Calculated properties

[vdW-DF-cx] Cd1 Mg1 S1 Se1(010) surface in Pmc21, no. 26, 21.5 Å thick layer (remark: doubtful: it includes the strain energy of another functional's geometry): E_surf = 0.46 J/m²
[optPBE-vdW] Co8Si in I4/mmm, (110) surface, 20.8 Å film (remark: doubtful: it includes the strain energy of another functional's geometry): E_surf = 2.75 J/m²